Calculated properties

Q: What does r²SCAN+U give for tetragonal U<sub>2</sub>RbO<sub>5</sub>F (space group P4/mmm)?
A: The O 2p electron count per atom (filled states) is 4.6, the band center ε_2p − E<sub>VBM</sub> of occupied O states is -2.50 eV, the F 2p electron count per atom (filled states) is 5.4 and the band center ε_2p − E<sub>VBM</sub> of occupied F states is -4.88 eV.

Task: estimate the r²SCAN+U+rVV10 result for C2H9CoNO7P2 (space group P-1).
Answer: C 2p electron count per atom (filled states) 3.1, band center ε_2p − E<sub>VBM</sub> of occupied C states -4.89 eV, P 3p electron count per atom (filled states) 1.3, band center ε_3p − E<sub>VBM</sub> of occupied P states -5.73 eV, O 2p electron count per atom (filled states) 5.0 and band center ε_2p − E<sub>VBM</sub> of occupied O states -3.68 eV